We ran PBE on PdFeGaAl (P4mm) (remark: doubtful: it includes the strain energy of another functional's geometry) and found that its formation energy per atom is -0.47 eV/atom.
When InAlAsBi (Pm, #6) is calculated with r²SCAN, the VRH shear modulus G is 26.13 GPa, the E_Hill is 66.81 GPa, the Poisson's ratio (Hill) is 0.278, the vL (polycrystal) is 3.803 km/s, the S-wave velocity of the polycrystalline material is 2.108 km/s and the Debye temperature (elastic) is 224.9 K.
We ran r²SCAN on ordered Sr₀.₅Ca₀.₅RuO₃ (P4/mmm, #123) (at 8 GPa) (remark: doubtful) and found that its near-Fermi-level density of states (DOS, window half-width ≈ 0.2 eV) is 0.201 states/eV per atom and its largest local magnetic moment (spin contribution) is 1.065 μ_B.
When Zr₃GeO₈ (I4̄2m, #121) ((001) biaxial strain, ε = +1.6%) is calculated with PBE, the energy relative to the unstrained structure is 7.594 meV atom⁻¹ and the half-trace of the in-plane stress tensor (compression negative) is 6.983 GPa.
When SnWO₅ (Pmn2₁, #31) is calculated with PBE, the reciprocal of the direction-averaged inverse hole effective mass is 2.396 m₀.
We ran PBE on δ-TiH₂ and found that its unit-cell parameter a is 4.422 Å, its ρ_calc is 3.831 g/cm3, its mean nearest-neighbour (NN) spacing is 1.915 Å, its shortest center-to-vertex distance in the Ti coordination polyhedron is 1.915 Å and its distance from Ti to its farthest first-shell neighbor is 1.915 Å. As measured, it has a = 4.458 Å (fcc, X-ray diffraction) and a density of 3.752 g/cm³ (fcc).
When NiAg₃In₈ (C2, #5) (uniaxial strain ε = +0.5% along [001]) is calculated with PBEsol, the unit-cell parameter a is 8.712 Å, the unit-cell edge length b is 6.731 Å, the c-axis lattice parameter is 8.714 Å, the ρ_calc is 8.656 g/cm3, the mean nearest-neighbour (NN) spacing is 2.783 Å and the shortest center-to-vertex distance in the In coordination polyhedron is 2.736 Å.
We ran LDA on ScBi₂AlO₆ (P6̄m2, #187) and found that its calculated minimum direct band gap is 1.410 eV.
When Ge3SiO8 (C2/m) is calculated with PBEsol (remark: doubtful: it includes the strain energy of another functional's geometry), the total energy with respect to the P2/m-ordered phase is -2.807 meV atom⁻¹.
We ran LDA on ZrTa₃AlC₅ (R3m, #160) and found that its near-Fermi-level density of states (DOS, window half-width ≈ 0.2 eV) is 0.224 states/eV per atom.
When a sheet of GeNBr is calculated with PET-OMat-S (machine-learned potential) (remark: without LO-TO splitting), the top zone-centre optical mode is 795 cm⁻¹.
We ran PBE+D3(BJ) on Sn₃S₄Se₂ (P3m1, #156) ((0001) biaxial strain, ε = +1.2%) and found that its unit-cell parameter a is 3.765 Å, its c-axis lattice parameter is 17.37 Å, its ρ_calc is 5.002 g/cm3, its mean nearest-neighbour (NN) spacing is 2.632 Å, its shortest center-to-vertex distance in the S coordination polyhedron is 2.606 Å and its distance from S to its farthest first-shell neighbor is 2.616 Å.
When ScFeGe (P6̄2m, #189) is calculated with PET-OMat-S (machine-learned potential) (remark: doubtful: it relaxed to a cell whose proportions differ from the given one's by over 8%), the volume is 16.0 A^3/atom.
When ordered Sc₀.₅Ga₀.₅N (P3m1, #156) is calculated with r²SCAN, the volume is 13.0 A^3/atom.
When GaAl₂B₂N₅ (R3m, #160) is calculated with PBE, the bulk modulus B0 is 225 GPa.
We ran PBEsol on TiSiO₄ (P2, #3) ((100) biaxial strain, ε = +3%) (remark: doubtful) and found that its conduction-band effective mass is 5.49 m₀.
When IrCo₃Si₄ (Pm, #6) (in the unit cell of IrPd₃Si₄) is calculated with PBE, the total magnetic moment per atom is 0.00 μB per atom.
When SnZr₂N₄ (Imma, #74) is calculated with PBE, the ρ_calc is 6.151 g/cm3, the mean nearest-neighbour (NN) spacing is 2.128 Å, the unit-cell parameter a is 6.405 Å, the unit-cell edge length b is 6.517 Å, the c-axis lattice parameter is 9.241 Å and the mean distance between the Zr site and its first-shell neighbors is 2.175 Å.
When a two-dimensional structure of WNbTe₄ (in-plane εxx = εyy = +1%) is calculated with PBE, the near-Fermi-level density of states (DOS, window half-width ≈ 0.2 eV) is 0.645 states/eV per atom.
When Sr₃Ti₂SnO₉ (P4/mmm, #123) (uniaxial strain ε = -1.6% along [001]) is calculated with rigid-ion Morse (force field), the volume is 12.5 A^3/atom.
We ran PBE+D3(BJ) on CdZnSi2O6 (R3) (+3% biaxial strain in the (0001) plane) (remark: doubtful) and found that its reciprocal of the direction-averaged inverse hole effective mass is 2.911 m₀.
When MnFeCo₆ (P4/mmm, #123) ((100) biaxial strain, ε = +2.4%) is calculated with MEAM (force field), the volume is 11.4 A^3/atom.
When RhNiAl₂ (P4/mmm, #123) (uniaxial strain ε = +1.2% along [001]) is calculated with PW91, the volume is 12.9 A^3/atom.
When Fe₂GeS₄ (Fd3̄m, #227) ((001) biaxial strain, ε = -1.6%) is calculated with PBEsol, the near-Fermi-level density of states (DOS, window half-width ≈ 0.4 eV) is 0.558 states/eV per atom, the energy relative to the unstrained structure is 4.491 meV atom⁻¹ and the half-trace of the in-plane stress tensor (compression negative) is -2.741 GPa.
When ordered Hf₀.₂₅Ti₀.₇₅N (Cmmm, #65) is calculated with PBEsol, the volume is 9.9 A^3/atom.
When In2Ga3AuAs6 (P3m1) is calculated with PET-OMAD-S (machine-learned potential), the single-crystal elastic constant C44 is 13.75 GPa, the Poisson's ratio (Hill) is 0.358, the vL (polycrystal) is 3.782 km/s, the S-wave velocity of the polycrystalline material is 1.779 km/s and the Debye temperature (elastic) is 204.7 K.
We ran LDA on BAlN2 (P4/mmm) (remark: doubtful) and found that its near-Fermi-level density of states (DOS, window half-width ≈ 0.2 eV) is 0.052 states/eV per atom.
We ran PBE on spinel CuCo₂O₄ ((001) biaxial strain, ε = +0.8%) (remark: doubtful) and found that its near-Fermi-level density of states (DOS, window half-width ≈ 0.4 eV) is 0.620 states/eV per atom and its spin polarisation near the Fermi level is -44.53 %.
When Zn2SeS (P-4m2) (+2% biaxial strain in the (001) plane) is calculated with PBEsol (remark: without LO-TO splitting), the top zone-centre optical mode is 279 cm⁻¹.
We ran optB86b-vdW on Zr₂FePd₃ (R3̄m, #166) and found that its volume is 16.5 A^3/atom.
When Y₂ScAlO₆ (P6̄m2, #187) (at 6 GPa) is calculated with PBEsol, the static dielectric constant κ is 17.3.
We ran r²SCAN on ScAlO₃ (P6₃/mmc, #194) and found that its reciprocal of the direction-averaged inverse hole effective mass is 1.122 m₀.